Calculated properties

Task: estimate the hybrid DFT (HSE06) result for KMnMo$_2$O$_8$ (potassium manganese molybdenum oxide) [P$\bar{1}$, No. 2].
Answer: computed least direct gap 3.26 eV

Q: What does hybrid DFT (HSE06) give for K$_3$AgMo$_2$O$_8$ (potassium silver molybdenum oxide) [P$\bar{3}$m1, No. 164]?
A: The computed least direct gap is 4.87 eV and the computed band gap with spin-orbit coupling is 4.73 eV.

Task: estimate the hybrid DFT (HSE06) result for C$_{14}$H$_{20}$Cl$_2$N$_2$Na$_2$O$_7$S$_2$ [C2, No. 5].
Answer: computed least direct gap 4.76 eV and computed band gap with spin-orbit coupling 4.73 eV

Task: estimate the hybrid DFT (HSE06) result for K4CaSi3O9 [Ama2].
Answer: computed least direct gap 6.01 eV and computed band gap with spin-orbit coupling 5.98 eV

Task: estimate the hybrid DFT (HSE06) result for Cs3Mn2Br7 [I4/mmm].
Answer: computed least direct gap 4.62 eV

Q: What does hybrid DFT (HSE06) give for NaIn(SeO$_4$)$_2$ [C2/m, No. 12]?
A: The computed least direct gap is 4.63 eV and the computed band gap with spin-orbit coupling is 4.50 eV.

Task: estimate the hybrid DFT (HSE06) result for BaVSi2O7 [Cmcm].
Answer: computed least direct gap 4.53 eV

Task: estimate the hybrid DFT (HSE06) result for K$_8$(H$_6$TeO$_6$)(P$_8$O$_{24}$)·2H$_2$O [P$\bar{1}$, No. 2].
Answer: computed least direct gap 6.04 eV, computed band gap with spin-orbit coupling 6.02 eV and computed least direct gap with spin-orbit coupling 6.05 eV

Q: What does hybrid DFT (HSE06) give for NdYNBr$_3$ [C2/m, No. 12] (remark: 4f levels left out)?
A: The computed least direct gap is 3.39 eV.

Q: What does hybrid DFT (HSE06) give for Cs5InCl6 [C2/m]?
A: The computed least direct gap is 4.89 eV and the computed band gap with spin-orbit coupling is 4.83 eV.

Task: estimate the hybrid DFT (HSE06) result for KTl$_2$SbCl$_6$ [R3, No. 146].
Answer: computed least direct gap 3.91 eV, computed band gap with spin-orbit coupling 3.75 eV and computed least direct gap with spin-orbit coupling 3.75 eV

Q: What does hybrid DFT (HSE06) give for La3AmZr4O14 [R-3m]?
A: The computed least direct gap is 3.53 eV.

Task: estimate the hybrid DFT (HSE06) result for Pb$_2$InNpCl$_8$ (lead indium neptunium chloride) [P2/m, No. 10].
Answer: computed least direct gap 3.02 eV

Task: estimate the hybrid DFT (HSE06) result for iridium(V) fluoride [C2/c, No. 15].
Answer: computed least direct gap 1.81 eV

Q: What does hybrid DFT (HSE06) give for KPbBiBr6 [P-31c]?
A: The computed least direct gap is 3.77 eV, the computed band gap with spin-orbit coupling is 2.90 eV and the computed least direct gap with spin-orbit coupling is 2.90 eV.

Task: estimate the hybrid DFT (HSE06) result for K$_3$AgF$_4$ (potassium silver fluoride) [I4/mmm, No. 139].
Answer: computed least direct gap 4.97 eV and computed band gap with spin-orbit coupling 4.34 eV

Task: estimate the hybrid DFT (HSE06) result for RbSbP$_2$S$_6$ [P2$_1$, No. 4].
Answer: computed least direct gap 3.13 eV, computed band gap with spin-orbit coupling 3.07 eV and computed least direct gap with spin-orbit coupling 3.09 eV

Task: estimate the hybrid DFT (HSE06) result for Cs$_2$WOF$_5$ [I4mm, No. 107].
Answer: computed least direct gap 3.15 eV

Q: What does hybrid DFT (HSE06) give for Li$_2$MgRuO$_4$ (lithium magnesium ruthenium oxide) [P2/m, No. 10]?
A: The computed least direct gap is 2.26 eV.

Q: What does hybrid DFT (HSE06) give for LuAlO3 [Imma]?
A: The computed least direct gap is 6.29 eV and the computed band gap with spin-orbit coupling is 6.28 eV.

Q: What does hybrid DFT (HSE06) give for BaZnOTe [P6$_3$mc, No. 186]?
A: The computed least direct gap is 3.05 eV, the computed band gap with spin-orbit coupling is 2.77 eV and the computed least direct gap with spin-orbit coupling is 2.77 eV.

Q: What does hybrid DFT (HSE06) give for CuCd2TeO6 [C2/m]?
A: The computed least direct gap is 2.66 eV and the computed band gap with spin-orbit coupling is 2.61 eV.

Task: estimate the hybrid DFT (HSE06) result for Cs$_2$MnV$_2$O$_6$Cl$_2$ [Cmm2, No. 35].
Answer: computed least direct gap 3.23 eV

Task: estimate the DFT (r2SCAN) result for CsCa$_2$Cr$_2$H$_{11}$ (cesium calcium chromium hydride) [I4/mmm, No. 139].
Answer: computed least direct gap 2.90 eV